When ordered LiTa$_{2.5}$Nb$_{0.5}$O$_{8}$ (space group Pc) is calculated with PBEsol, the formation energy from the elements is -2.82 eV/atom.

We ran GAM on Cd$_{2}$ZnS$_{3}$ (space group Pmn2$_{1}$) (remark: doubtful: it includes the strain energy of another functional's geometry) and found that its formation energy from the elements is -0.57 eV/atom.

When CsScS2 (space group P63/mmc) is calculated with PET-OMAD-S (machine-learned potential), the formation energy from the elements is -1.78 eV/atom.

When fcc ruthenium monohydride is calculated with r2SCAN+SOC (remark: doubtful: it includes the strain energy of another functional's geometry), the formation energy from the elements is 0.15 eV/atom.

When ZrAgZn$_{2}$ (space group Fm$\bar{3}$m) is calculated with r2SCAN, the formation energy from the elements is -0.18 eV/atom.

When Sc12Ir2Te3Se (space group P-6) is calculated with PBEsol, the formation energy from the elements is -0.89 eV/atom.

We ran r2SCAN on Hf2Zr6SiCN4 (space group C2) and found that its formation energy from the elements is -1.28 eV/atom.

We ran SCAN on Y$_{4}$S$_{3}$O$_{4}$ (space group Amm2) (remark: doubtful: it includes the strain energy of another functional's geometry) and found that its formation energy from the elements is -3.25 eV/atom.

When Pd$_{8}$In (space group I4/mmm) is calculated with vdW-DF-C09 (remark: doubtful: it includes the strain energy of another functional's geometry), the formation energy from the elements is -0.21 eV/atom.

When ScPdSi (space group Pnma) is calculated with r2SCAN+SOC, the formation energy from the elements is -1.02 eV/atom.

We ran r2SCAN on ordered Zn$_{0.1}$Cd$_{0.3}$Hg$_{0.6}$S$_{0.2}$Te$_{0.8}$ (space group Cm) and found that its formation energy from the elements is -0.36 eV/atom.

When ordered Hf$_{0.25}$Zr$_{0.25}$Ti$_{0.5}$S$_{2}$ (space group C2/m) is calculated with MACE-MPA-0+D3(BJ) (machine-learned potential), the formation energy from the elements is -1.52 eV/atom.

When a sheet of PVS$_{4}$ (space group C2/m) (1 monolayer) is calculated with rVV10, the formation energy from the elements is -0.52 eV/atom.

When AuPS$_{2}$ (space group Pm) is calculated with MS-PBEl (remark: doubtful: it includes the strain energy of another functional's geometry), the formation energy from the elements is -0.08 eV/atom.

When Ge3As2P (space group C2/m) is calculated with HSE06+D3(BJ) (remark: doubtful: it includes the strain energy of another functional's geometry), the formation energy from the elements is -0.02 eV/atom.

When ordered Cd$_{0.25}$Hg$_{0.75}$S$_{0.5}$Te$_{0.25}$Se$_{0.25}$ (space group Amm2) is calculated with PBEsol, the formation energy from the elements is -0.27 eV/atom.

We ran PBEsol on Ir$_{5}$RhSn$_{8}$ (space group P1) and found that its formation energy from the elements is -0.25 eV/atom.

We ran r2SCAN+SOC on Pb6SSe3Te2 (space group C2/m) (remark: doubtful: it includes the strain energy of another functional's geometry) and found that its formation energy from the elements is -0.50 eV/atom.

We ran vdW-DF3-opt2 on ordered Ga$_{0.2}$Al$_{0.8}$As (space group I$\bar{4}$m2) (remark: doubtful: it includes the strain energy of another functional's geometry) and found that its formation energy from the elements is -0.46 eV/atom.

We ran r2SCAN+SOC on ordered Rb$_{0.8}$K$_{0.2}$I (space group I4/mmm) (remark: doubtful: it includes the strain energy of another functional's geometry) and found that its formation energy from the elements is -1.83 eV/atom.

When Ga2Al2BN5 (space group Imm2) is calculated with SCAN+rVV10 (remark: doubtful: it includes the strain energy of another functional's geometry), the formation energy from the elements is -1.04 eV/atom.

We ran PBEsol on ordered Mo$_{0.5}$W$_{0.5}$Pt$_{2}$Si$_{3}$ (space group Pm) and found that its formation energy from the elements is -0.64 eV/atom.

When ScFeIrRh (space group F$\bar{4}$3m) is calculated with r2SCAN, the formation energy from the elements is -0.61 eV/atom.

When W$_{2}$Mo$_{4}$NbCrC$_{8}$ (space group Cm) is calculated with r2SCAN, the formation energy from the elements is -0.15 eV/atom.